| formula | space group | functional | calculated electronic band gap [eV] |
|---|---|---|---|
| Li2SCl6 | No. 136 | HSE | 2.91 |
| Cs3As2Br3F6 | No. 150 | HSE | 4.11 |
| EuHgBi2 | I4/mmm | HSE | 0.00 |
| MgMn7O8 | No. 111 | r2SCAN+U | 1.03 |
| Ba2AuTaO6 | No. 139 | HSE | 2.36 |
| LiBiSe2 | No. 166 | HSEsol | 1.47 |
| ScNi2P | No. 62 | GGA-PBE | 0.00 |
| ordered Hf0.25Ti0.75Ni | No. 6 | r²SCAN | 0.00 |